Computed values

Compound; Symmetry; Theory; Relative increase in magnetic moments upon 1% volume expansion [%]
Fe5Ge2; C2/m; r²SCAN+rVV10; 0.69
D019 GaMn3; -; DFT-r2SCAN; 0.66
ZrFe3; P63/mmc; DFT-r2SCAN; 0.93